MgHfZn₂(110) [Fm3̄m], 9.1 Å thick layer
functional: r2SCAN
remark: doubtful
density of states within about 0.2 eV of the Fermi level: 0.559 states/eV per atom

Fe₆Ga₂Al(100) [C2/m], 7.9 Å thick layer
functional: r²SCAN+rVV10
remark: doubtful: the cells may differ in a second way, such as a distortion that only some of them made, so their differences needn't come from the stated change
density of states within about 0.2 eV of the Fermi level: 0.434 states/eV per atom
spin polarisation near the Fermi level: -30.18 %

Pd₆Cu₂Ge [C2/m]
functional: PBEsol
density of states within about 0.2 eV of the Fermi level: 0.482 states/eV per atom
shear modulus (Hill average): 57.32 GPa
Young's modulus (Hill average): 155.9 GPa
Poisson's ratio (Hill average): 0.360
longitudinal speed of sound in a polycrystal: 4.850 km/s
transverse speed of sound in a polycrystal: 2.266 km/s

Ti₆MnP₂ [P6̄2m]
functional: r2SCAN
density of states within about 0.2 eV of the Fermi level: 1.087 states/eV per atom

V₅Mo₂(100) [C2/m], 4.5 Å thick layer
functional: vdW-DF2
density of states within about 0.2 eV of the Fermi level: 1.453 states/eV per atom

MoRuAl(110) [I4mm], 10.4 Å thick layer
functional: r2SCAN
density of states within about 0.2 eV of the Fermi level: 0.568 states/eV per atom

TiFe₂Ga(110) [Fm3̄m], 6.1 Å thick layer
functional: PBEsol
remark: doubtful
density of states within about 0.2 eV of the Fermi level: 1.139 states/eV per atom
spin polarisation near the Fermi level: -37.57 %
largest spin moment on one atom: 1.519 μB

Ti₄CoZn₃(110) [P4/mmm], 8.5 Å thick layer
functional: HSEsol
density of states within about 0.2 eV of the Fermi level: 0.337 states/eV per atom
spin polarisation near the Fermi level: -20.94 %
largest spin moment on one atom: 1.887 μB